Calculated properties

crystal, case, theory, remark, result
the aqueous cleavage of the Ge-H bond of Ge(SiH3)F2-H (a cluster model of SiGe) by HF2⁻, "3 further explicit waters, etchant at 1 mol/L, associative path", PBE0-D3(BJ)/SMD//B3LYP-D4, this method missed its lab check; the change with temperature is unreliable; ωB97M-V's barriers for Ge and SiGe are far above those from measured etch rates, log10 of the reaction rate per bond in 1/s from the Eyring equation at 80 °C with 1 M etchant -3.8
germanium–hydrogen bond cleavage in Ge(OH)3-H by HF under aqueous conditions, "plus 3 explicit H2O, etchant conc. 1 M, proceeding associatively", DLPNO-CCSD(T)/CBS//B3LYP-D4 plus ωB97M-V/SMD solvation, this method missed its lab check; the change with temperature is unreliable; ωB97M-V's barriers for Ge and SiGe are far above those from measured etch rates, log10 of the reaction rate per bond in 1/s from the Eyring equation at 80 °C with 1 M etchant -8.6
aqueous cleavage of the Hf-O bond of Hf(OH)3-OAl(OH)2(H2O) (a cluster model of doped or mixed HfO2) by water, "3 extra explicit H2O, pure water, hydrolysis reaction", PBE0-D3(BJ)/SMD//B3LYP-D4, "this method missed its lab check; the change with temperature is unreliable; the metal has fewer neighbors than in many solids, so may react far more easily than its film; the metal may hold too few waters; ωB97M-V's barriers on metals are below measured ones; forms with a further bridge, which can be much lower, were left out", common logarithm of the transition-state theory (TST) rate per bond per second in pure water at 80 °C 4.6; common logarithm of the transition-state theory (TST) rate per bond per second in pure water at 160 °C 5.9
the aqueous cleavage of the W-O bond of WO2(OH)-OWO2OH (a cluster model of WO3) by NH2OH (by its O), "3 further explicit waters, etchant at 1 mol/L, a path on which the metal first binds the new group", LC-ωPBE-D3(BJ)/SMD//B3LYP-D4, "this method missed its lab check; the change with temperature is unreliable; rough, as its top isn't a saddle; B3LYP-D4 and ωB97M-V disagree, so the saddle may be misplaced; the metal has fewer neighbors than in many solids, so may react far more easily than its film; the metal may hold too few waters; ωB97M-V's barriers on metals are below measured ones; forms with a further bridge, which can be much lower, were left out", log10 of the reaction rate per bond in 1/s from the Eyring equation at 80 °C with 1 M etchant 2.8